## In2Al2P3Sb [Pmm2, orthorhombic]
DFT (LDA) results
volume: 24.1 Å³ per atom

## GeO [Pmn21, orthorhombic]
r2SCAN+rVV10 results
volume: 15.3 Å³ per atom

## Li2CsI3 [P-4m2], at 4 GPa
r2SCAN+D4 results
volume: 31.5 Å³ per atom

## VMnF6 [R-3, rhombohedral]
PET-OMat-S (machine-learned potential) results
volume: 14.9 Å³ per atom